DFT results

formula & symmetry & system & functional & remark & result \\
\hline
amorphous ternary oxide containing indium and gallium in a mole ratio of 1 to 5 & - & O atom (bonded to 1 In and 2 Ga; 2.77 Å from the defect) at interstitial H (charge +1; as a hydroxyl; nearest metals Ga at 2.5 Å, In at 2.6 Å, Ga at 2.6 Å, Ga at 2.7 Å and In at 2.8 Å) & LAK on r2SCAN geometries & such values missed their lab check; a learned potential made the glass & ¹⁷O NMR quadrupolar coupling parameter C_Q 4.77 MHz \\
Ti48Al12N40 in the amorphous state & - & static configuration from a melt quench & r2SCAN + Kubo-Greenwood on PBEsol geometries & this method missed its lab check on glasses; a learned potential made the glass & zero-temperature resistivity 243 uOhm cm \\
MgZnO2 (Pmc21) with Sb on 12.5% of the Mg sites (2.6×10²¹ cm⁻³) & - & ordered alloy, periodic array of neutral dopants, at the undoped r2SCAN lattice, site symmetry m, no spin-orbit coupling & DFT (r2SCAN) & not checked against measurements; the host is distorted throughout the cell; another form is close in energy, and other methods may prefer it & net magnetic moment per dopant 1 μ_B; magnetic moment of the antimony atom 0.38 μ_B; magnetic moment on the neighbours of Sb 0.22 μ_B \\
silicon (111) surface terminated with one OH group per outermost atom & - & band of the antisymmetric Si-C stretch of CH3 bonded to Si (mixed with the rock of CH3 bonded to Si; 2 modes per cell) at the reacting site after the step O-H* + SiMe3(NMe2) → O-SiMe3* + HNMe2, cell area 1.2 nm² & r2SCAN+rVV10 & an idealized termination; the product may have lower forms & harmonic vibrational frequency of the band's lowest mode 687 1/cm; highest harmonic frequency in the band 692 1/cm \\
amorphous Ga-Zn oxide (Ga:Zn = 1:5) & - & Zn atom (bonded to 4 O; to 5 O without the defect; 3.90 Å from the defect) at an O vacancy (charge 0; the missing O was bonded to 4 Zn; nearest metals Zn at 1.5 Å, Zn at 1.7 Å, Zn at 2.4 Å, Zn at 2.9 Å and Zn at 3.0 Å) & LAK on r2SCAN geometries & such values missed their lab check; a learned potential made the glass; includes a lasting rearrangement of the glass; the sign means little, as η is near 1 & ⁶⁷Zn NQCC (C_Q) 23.8 MHz \\
Aurivillius-phase SrBi2Ta2O9 & Cmc21 & substitutional zinc impurity at the bismuth site & DFT (r2SCAN) & - & Bader charge of the Zn atom in charge state +3 1.34 e; Bader charge of the Zn atom in charge state +2 1.37 e; Bader charge of the Zn atom in charge state -1 1.35 e \\
HfO2 & Pca21 & W on Hf's site, charge -3, spin 1/2, about C1 symmetry, nucleus: Hf with 7 O at 2.04 to 2.51 Å, 2.94 Å from the atom with the most spin & PBEsol on HSE06 geometries & hardly checked against measurements for such a metal; the electron may be partly the host's own; the isotropic part lacks core polarization & A_iso(¹⁷⁷Hf) -6.36 MHz; dipolar ¹⁷⁷Hf hyperfine coupling constant T (A∥ = a_iso + 2T) 0.84 MHz \\
Ru(EtCp)(dmpd) adsorbed on Ru(10-15) precovered with 5.9 NH per nm² & - & 1.69 nm² cell, dmpd: 2,4-dimethylpentadienyl & rev-vdW-DF2 & the search may have missed a lower arrangement of the layer; a rough estimate, and no saddle; the path's top lies elsewhere & E_barrier for adlayer penetration, from the gas phase 0.75 eV \\